First-principles data

## LaRhNiSnAs (space group P4/nmm), (100) surface, 4.3 Å film
vdW-DF-cx results
remark: doubtful: it includes the strain energy of another functional's geometry
surface energy: 1.3 J/m2

## (11-20)-oriented HgZn2Se2Te surface (space group P3m1), thickness t = 8.4 Å
LDA results
remark: doubtful: it includes the strain energy of another functional's geometry
surface energy: 0.3 J/m2

## (110)-oriented BaIrIn2 surface (space group Cmcm), thickness t = 12.3 Å
r2SCAN results
surface energy: 0.9 J/m2

## (11-20)-oriented Ga3Al2P3Sb2 surface (space group R3m), thickness t = 4.0 Å
HSE06 results
remark: doubtful: it includes the strain energy of another functional's geometry
surface energy: 0.5 J/m2

## (11-20)-oriented KBiSeTe surface (space group R3m), thickness t = 8.7 Å
HSE06 results
surface energy: 0.2 J/m2

## (0001)-oriented Sc4IrCo2 surface (space group R-3m), thickness t = 14.2 Å
HSE06 results
remark: doubtful: it includes the strain energy of another functional's geometry
surface energy: 1.1 J/m2

## (010)-oriented CrRu2 surface (space group Pnma), thickness t = 8.0 Å
r2SCAN results
remark: doubtful: a missing or small moment may come from starting with too little spin, or none
surface energy: 3.0 J/m2

## (100)-oriented LaPt3Sb surface (space group I4mm), thickness t = 8.3 Å
HSE06 results
remark: doubtful: it includes the strain energy of another functional's geometry
surface energy: 1.0 J/m2

## Ti2Rh (space group I4/mmm), (110) surface, 6.4 Å film
PBEsol results
surface energy: 2.4 J/m2

## (100)-oriented CeFe2P2 surface (space group I4/mmm), thickness t = 3.8 Å
HSE06 results
remark: doubtful: it includes the strain energy of another functional's geometry
surface energy: 1.7 J/m2

## (110)-oriented Au2GaSb surface (space group I-42d), thickness t = 11.2 Å
rMS-RPBEl results
remark: doubtful: it includes the strain energy of another functional's geometry
surface energy: 0.4 J/m2

## (010)-oriented Ba2PtSi surface (space group Amm2), thickness t = 7.5 Å
PET-OMat-S (machine-learned potential) results
surface energy: 0.5 J/m2